DFT results

bare Ir(111), ordered monolayer of the phosphonic acid C6H7O3P (R-PO(OH)2 → RPO3* + H2, R = phenyl), 3.93 molecules per nm², 2 per cell by r2SCAN+rVV10 on rev-vdW-DF2 geometries (remark: not checked against measurements) → bare-substrate work function 5.65 eV
clean Al(111), ordered monolayer of the alkyne C6H10 (R-C≡CH → RCC* + ½ H2, R = butyl), 3.63 molecules/nm², 1 per cell by rev-vdW-DF2 (remark: not checked against measurements) → bare-substrate work function 4.25 eV
clean Ta(110), ordered monolayer of the carboxylic acid C12H24O2 (R-COOH → RCOO* + ½ H2, R = undecyl), 3.72 molecules/nm², 2 per cell by r2SCAN+rVV10 on rev-vdW-DF2 geometries (remark: not checked against measurements) → bare-substrate work function 5.01 eV
adsorbate-free RuO₂(110), ordered monolayer of the carboxylic acid C9H18O2 (R-COOH → RCOO* + H*, R = octyl, H* on a surface anion), 2.55 molecules/nm², 1 per cell by optB88-vdW on rev-vdW-DF2 geometries (remark: not checked against measurements; r2SCAN+rVV10's magnetism here may be an artefact; noisy by about 0.05 eV) → bare-substrate work function 5.75 eV
clean Ni(111), ordered monolayer of the alcohol C10H5F17O (R-OH → RO* + ½ H2, R = 1H,1H,2H,2H-perfluorodecyl), 3.21 molecules/nm², 1 per cell by optB88-vdW on rev-vdW-DF2 geometries (remark: not checked against measurements; noisy by about 0.05 eV) → bare-substrate work function 5.38 eV
clean Pt(111), ordered monolayer of the alcohol C4H10O (R-OH → RO* + ½ H2, R = butyl), 5 molecules/nm², 1 per cell by optB88-vdW on rev-vdW-DF2 geometries (remark: not checked against measurements; noisy by about 0.05 eV) → bare-substrate work function 6.01 eV